Q: What does r²SCAN give for Ni substituting for Fe (8-fold site) in Fe5Ge3 (space group P63/mcm) (1 in 20)?
A: The density of states within about 0.4 eV of the Fermi level is 0.666 states/eV per atom, the spin polarisation near the Fermi level is -49.82 %, the net spin moment of the cell is 45.82 μB and the largest spin moment on one atom is 2.842 μB.

Q: What does HSE give for the (0001) surface of Sc-Ti-In compound ScTi<sub>3</sub>In<sub>3</sub> (space group P6<sub>3</sub>/m) (d<sub>slab</sub> = 4.7 Å) (remark: doubtful: it includes the strain energy of another functional's geometry)?
A: The surface energy is 1.23 J/m2.